Relaxed structures from a DFT study of Mn at the (11-24)[1-100] symmetric tilt grain boundary in hcp Ru

They can include metastable forms and reference structures, such as a clean host or a free molecule. Learned potentials proposed many of the starting structures, and made any amorphous part.

A bicrystal and its third vector (MnRu119, net moment 3 μB), relaxed in r2SCAN:
120
Lattice="4.6836 -6.8859 0 4.6836 6.8859 0 -0.0001 0 25.7865" pbc="T T T"
Ru 4.29 -2.729 0
Ru 2.739 0.711 0
Ru 7.419 0.712 0
Ru 4.29 4.155 0
Ru 5.076 -5.182 1.161
Ru 1.948 -1.739 1.163
Ru 6.634 -1.738 1.163
Ru 5.075 1.705 1.162
Ru 4.276 -0.72 1.78
Ru 2.749 2.722 1.779
Ru 7.433 2.723 1.778
Ru 4.275 6.166 1.781
Ru 5.043 -3.056 2.616
Ru 1.983 0.385 2.618
Ru 6.665 0.388 2.616
Ru 5.043 3.83 2.618
Ru 4.253 -5.438 3.56
Ru 2.771 -1.994 3.559
Ru 7.453 -1.997 3.56
Ru 4.254 1.447 3.561
Ru 5.073 -0.932 4.336
Ru 1.952 2.511 4.336
Ru 6.636 2.514 4.334
Ru 5.072 5.956 4.334
Ru 4.3 -3.317 5.189
Ru 2.723 0.126 5.192
Ru 7.407 0.127 5.187
Ru 4.301 3.57 5.189
Ru 5.08 -5.689 6.007
Ru 1.945 -2.251 6.01
Ru 6.63 -2.246 6.006
Ru 5.079 1.192 6.011
Ru 4.289 -1.199 6.881
Ru 2.733 2.244 6.877
Ru 7.422 2.244 6.877
Ru 4.288 5.687 6.878
Ru 5.064 -3.572 7.697
Ru 1.958 -0.13 7.699
Ru 6.639 -0.128 7.687
Ru 5.066 3.312 7.697
Ru 4.298 -5.955 8.547
Ru 7.415 -2.512 8.545
Ru 4.291 0.932 8.54
Ru 2.731 -2.512 8.554
Ru 5.111 -1.445 9.336
Ru 1.912 2.004 9.335
Ru 6.603 1.995 9.327
Ru 5.108 5.437 9.325
Ru 7.398 -0.383 10.238
Ru 4.32 -3.835 10.272
Ru 2.695 -0.386 10.268
Ru 4.32 3.05 10.274
Ru 5.079 -6.176 11.111
Ru 1.923 -2.723 11.117
Ru 6.623 -2.745 11.083
Ru 5.081 0.707 11.061
Ru 4.272 -1.719 11.735
Ru 2.734 1.729 11.732
Ru 7.407 1.741 11.735
Ru 4.293 5.177 11.737
Ru 5.091 -4.163 12.894
Ru 1.939 -0.713 12.893
Mn 6.621 -0.697 12.893
Ru 5.07 2.703 12.894
Ru 4.295 5.177 14.049
Ru 4.274 -1.719 14.052
Ru 2.737 1.728 14.055
Ru 7.41 1.741 14.053
Ru 5.08 -6.175 14.676
Ru 1.925 -2.723 14.67
Ru 6.625 -2.745 14.704
Ru 5.082 0.707 14.726
Ru 4.321 -3.835 15.515
Ru 2.696 -0.386 15.519
Ru 7.399 -0.384 15.549
Ru 4.322 3.05 15.513
Ru 5.113 -1.444 16.451
Ru 1.913 2.004 16.452
Ru 6.604 1.995 16.46
Ru 5.109 5.437 16.462
Ru 4.299 -5.955 17.24
Ru 2.732 -2.512 17.232
Ru 7.416 -2.512 17.242
Ru 4.293 0.932 17.246
Ru 5.065 -3.572 18.09
Ru 1.96 -0.13 18.088
Ru 6.64 -0.129 18.1
Ru 5.067 3.312 18.09
Ru 4.291 -1.199 18.906
Ru 2.734 2.243 18.909
Ru 7.423 2.244 18.91
Ru 4.289 5.687 18.909
Ru 5.082 -5.689 19.78
Ru 1.946 -2.251 19.777
Ru 6.631 -2.246 19.781
Ru 5.08 1.192 19.776
Ru 4.301 -3.317 20.598
Ru 2.725 0.126 20.595
Ru 7.409 0.127 20.6
Ru 4.303 3.57 20.598
Ru 5.074 -0.932 21.451
Ru 1.954 2.511 21.451
Ru 6.637 2.514 21.453
Ru 5.073 5.956 21.453
Ru 4.255 -5.438 22.227
Ru 2.773 -1.994 22.228
Ru 7.455 -1.997 22.226
Ru 4.255 1.447 22.226
Ru 5.045 -3.055 23.171
Ru 1.984 0.385 23.169
Ru 6.667 0.387 23.171
Ru 5.044 3.83 23.169
Ru 4.277 -0.72 24.007
Ru 2.75 2.722 24.008
Ru 7.434 2.723 24.008
Ru 4.276 6.166 24.006
Ru 5.078 -5.182 24.625
Ru 1.95 -1.739 24.624
Ru 6.636 -1.739 24.624
Ru 5.077 1.705 24.624

A bicrystal and its third vector (MnRu59, net moment 3 μB), relaxed in r2SCAN:
60
Lattice="4.6836 0 0 0 6.8859 0 0.0001 -0.0002 25.798" pbc="T T T"
Ru 2.738 0.713 0
Ru 4.292 4.158 0
Ru 0.395 1.704 1.162
Ru 1.952 5.148 1.164
Ru 2.751 2.724 1.775
Ru 4.278 6.167 1.78
Ru 1.985 0.386 2.618
Ru 0.362 3.831 2.617
Ru 4.255 1.452 3.56
Ru 2.773 4.893 3.558
Ru 1.954 2.515 4.333
Ru 0.391 5.958 4.334
Ru 2.726 0.129 5.187
Ru 4.302 3.572 5.186
Ru 0.399 1.195 6.01
Ru 1.947 4.638 6.008
Ru 2.737 2.246 6.875
Ru 4.291 5.689 6.878
Ru 0.383 3.313 7.697
Ru 1.956 6.758 7.688
Ru 4.298 0.936 8.536
Ru 2.735 4.377 8.547
Ru 1.921 2.007 9.334
Ru 0.425 5.444 9.333
Ru 2.712 6.51 10.236
Ru 4.319 3.052 10.276
Ru 0.39 0.703 11.063
Ru 1.934 4.147 11.09
Ru 2.731 1.737 11.74
Ru 4.279 5.166 11.75
Ru 0.402 2.7 12.9
Mn 1.931 6.202 12.899
Ru 4.279 5.166 14.049
Ru 2.731 1.736 14.059
Ru 0.389 0.702 14.736
Ru 1.934 4.147 14.709
Ru 4.319 3.051 15.523
Ru 2.713 6.51 15.562
Ru 1.921 2.007 16.464
Ru 0.425 5.444 16.465
Ru 4.298 0.936 17.263
Ru 2.735 4.377 17.251
Ru 0.383 3.313 18.102
Ru 1.956 6.758 18.111
Ru 2.737 2.245 18.924
Ru 4.291 5.689 18.921
Ru 0.399 1.195 19.789
Ru 1.947 4.638 19.791
Ru 2.726 0.129 20.612
Ru 4.302 3.572 20.613
Ru 1.954 2.515 21.466
Ru 0.39 5.958 21.465
Ru 4.255 1.451 22.239
Ru 2.773 4.893 22.241
Ru 1.985 0.385 23.181
Ru 0.362 3.831 23.182
Ru 2.751 2.723 24.023
Ru 4.278 6.167 24.019
Ru 0.395 1.704 24.637
Ru 1.952 5.148 24.635
